Computed values

PBE gives L10 NiPd ((1+1) SL) an E_f of 0.03 eV/atom.